DFT results

| compound | case | functional | O-H bond length of the most positive H [Å] | zero-point energy [kJ/mol] | coordination number of Cr |
|---|---|---|---|---|---|
| aqueous-phase [Cr(C₂H₈N₂)(OH)(H₂O)₃]2+ | octahedral, quartet, ligand bound by 2 amine N; ligand, in any protonation state: ethylenediamine | B3LYP-D4/C-PCM with no outer waters | 0.973 | 536.2 | 6 |